First-principles data

| Formula | Space group | Method | Volume [Å³/atom] |
|---|---|---|---|
| Hf2Nb5VS12 | P1 | r²SCAN | 21.1 |